Calculated properties

hexagonal CdTe3Zn2 (#186) was studied in Stillinger-Weber (force field), where its lowest optical phonon at the zone centre (negative if imaginary) equals 24.49 cm⁻¹.

Within DFT (PBEsol), triclinic GeSi4Sn (#2) is found to have a longest distance from Ge to its first shell of neighbours of 2.635 Å.